AlGaAs2 (110)–HfSi2 interface by r2SCAN with HSE06 band edges (remark: this method failed a lab check: a barrier's change between two contacts on one III–V crystal; this method failed a lab check: a barrier's change between two nitrides or other such compounds on Si or Ge) -> φBn 0.62 eV, φBp 1.12 eV
GaP (100)–TaNi2Ga interface by r2SCAN with HSE06 band edges (remark: this method failed its lab check) -> φBn 0.93 eV, φBp 1.30 eV
InP (100)–MgAg interface by r2SCAN with HSE06 band edges (remark: this method failed its lab check) -> φBn 0.22 eV, φBp 1.11 eV
CuTe on AlN(0001) by r2SCAN with HSE06 band edges (remark: this method failed its lab check) -> φBn 1.69 eV, φBp 3.92 eV
ZnTe (001)–RhGa interface by r2SCAN with HSE06 band edges (remark: this method failed its lab check) -> φBn 1.28 eV, φBp 0.68 eV
tetragonal NbAs (101)/cubic ZnTe (110) by r2SCAN+rVV10 with HSE06 band edges (remark: this method failed a lab check: a barrier's change between two metals on one substrate) -> φBn 0.64 eV, φBp 1.39 eV
monoclinic MoTe2 (001)/hexagonal MoS2 (0001) by r2SCAN+rVV10 with HSE06 band edges (remark: this method failed a lab check: a barrier's change between two metals on one substrate) -> φBn 0.58 eV, φBp 0.87 eV; vs expt.: the interface of MoTe2 with MoS2: conduction band offset = 0.46 eV (in size, atomically thin van der Waals heterostructure, XPS and UV-Vis absorption), valence band offset = 0.9 eV (in size, atomically thin van der Waals heterostructure, XPS and UV-Vis absorption)
Ti3C2Cl2/1L-PtSe2 junction by r2SCAN+rVV10 with HSE06 band edges (remark: this method failed a lab check: a barrier's change between two contacts, against spectra) -> φBn 0.538 eV, φBp 1.204 eV
CdTe (001)–Zr5Si3 interface by r2SCAN with HSE06 band edges (remark: this method failed a lab check: a barrier's change between two contacts on one III–V crystal; this method failed a lab check: a barrier's change between two nitrides or other such compounds on Si or Ge) -> φBn 0.35 eV, φBp 0.89 eV
tetragonal NbRu (111)/orthorhombic PdP2O6 (210) by r2SCAN+rVV10 with HSE06 band edges (remark: this method failed a lab check: a barrier's change between two metals on one substrate) -> φBn 3.08 eV, φBp 0.87 eV
AlGaN2 (000-1)–Ca2In interface by r2SCAN with HSE06 band edges (remark: this method failed its lab check) -> φBn 2.08 eV, φBp 2.10 eV
Si (111)–Zr5Si3 interface, with interfacial La by r2SCAN with HSE06 band edges (remark: this method failed its lab check) -> φBn 0.25 eV, φBp 0.87 eV
ZnTe (110)–HfGe interface by r2SCAN with HSE06 band edges (remark: this method failed its lab check) -> φBn 0.93 eV, φBp 1.02 eV
Sn_Ga at the Au(001)/β-Ga2O3(100) interface, sheet concentration of 2.83×10¹⁴ atoms/cm² by r2SCAN (remark: a lone dopant may differ; an idealized interface; this method failed its lab check on Si and Ge) -> electron Schottky barrier height 0.57 eV, valence-band Schottky barrier 2.46 eV
cubic LuMg (111)/monoclinic ZnV2O6 (10-1) by r2SCAN+rVV10 with HSE06 band edges (remark: this method failed a lab check: a barrier's change between two metals on one substrate) -> φBn 0.35 eV, φBp 3.23 eV
P on the shared Ge/Si sublattice at the interface of Ti5Si3(0001) with Si0.5Ge0.5(111), sheet concentration of 1.88×10¹⁴ atoms/cm² by r2SCAN (remark: another sort of site lies lower; an idealized interface; this method failed its lab check) -> electron Schottky barrier height 0.44 eV, valence-band Schottky barrier 0.16 eV
In substituting for Si at the WSi2(110)/Si(001) interface, sheet concentration of 1.12×10¹⁴ atoms/cm² by r2SCAN (remark: an idealized interface; this method failed its lab check) -> electron Schottky barrier height 0.53 eV, valence-band Schottky barrier 0.25 eV
GaN–Si0.3Zr0.7O2 interface by r2SCAN with hybrid band edges (remark: a learned potential made the glass; this method failed a lab check: barrier for electrons) -> conduction-band offset ΔEc (Si0.3Zr0.7O2 relative to GaN) 1.963 eV
fcc Cu (111)/hexagonal BN (0001) by r2SCAN+rVV10 with HSE06 band edges (remark: this method failed a lab check: a barrier's change between two metals on one substrate) -> φBn 2.63 eV, φBp 2.89 eV
AlN (000-1)–Au2Bi interface by r2SCAN with HSE06 band edges (remark: this method failed its lab check) -> φBn 3.52 eV, φBp 2.09 eV
Re on InAlAs2(110) by r2SCAN with HSE06 band edges (remark: this method failed a lab check: a barrier's change between two contacts on one III–V crystal; this method failed a lab check: a barrier's change between two nitrides or other such compounds on Si or Ge) -> φBn 0.29 eV, φBp 1.07 eV
Mo (111)/1L-arsenene junction by r2SCAN+rVV10 with HSE06 band edges (remark: the sheet didn't stay whole; this method failed a lab check: a barrier's change between two contacts, against spectra) -> φBn 1.136 eV, φBp 0.969 eV
GaAs–HfO2 interface by r2SCAN with hybrid band edges, after melting in r2SCAN (remark: this method failed its lab check) -> conduction-band offset ΔEc (HfO2 relative to GaAs) 2.107 eV, valence-band offset ΔEv (hole barrier) 2.893 eV; vs expt.: the interface of GaAs with HfO2: valence band offset = 2.59 eV (GaAs's edge is the higher, film, HR-XPS core-level); the interface of HfO2 with GaAs: conduction band offset = 1.9 eV (in size)
SiGe (100)–Re3B interface by r2SCAN with HSE06 band edges (remark: this method failed its lab check) -> φBn 0.67 eV, φBp 0.36 eV
Rh (001) on top of Sr-terminated SrZrO3 (101) (orthorhombic perovskite type) by r2SCAN+rVV10 with HSE06 band edges -> φBn 2.10 eV
P6/mmm ThNi2(10-11) on P42/mnm MgF2(100) by r2SCAN+rVV10 with HSE06 band edges (remark: this method failed a lab check: a barrier's change between two metals on one substrate) -> φBn 1.92 eV, φBp 7.71 eV
tetragonal Zr5Te4 (100)/tetragonal Ga2AsP (100) [zincblende (110)] by r2SCAN+rVV10 with HSE06 band edges (remark: this method failed a lab check: a barrier's change between two metals on one substrate) -> φBn 0.53 eV, φBp 1.23 eV
Pd (111) on top of PbF2 (110) (fluorite type) by r2SCAN+rVV10 with HSE06 band edges -> φBn 3.06 eV
TaV2 on AlGaN2(10-10) by r2SCAN with HSE06 band edges (remark: this method failed its lab check) -> φBn 1.16 eV, φBp 3.02 eV
VP on GaAs(001) by r2SCAN with HSE06 band edges (remark: this method failed its lab check) -> φBn 0.62 eV, φBp 0.61 eV
ZnO (000-1)–WNi4 interface by r2SCAN with HSE06 band edges (remark: this method failed its lab check) -> φBn 0.49 eV, φBp 2.01 eV
c-BN (110)–Ca5Si3 interface by r2SCAN with HSE06 band edges (remark: this method failed its lab check) -> φBn 1.96 eV, φBp 3.83 eV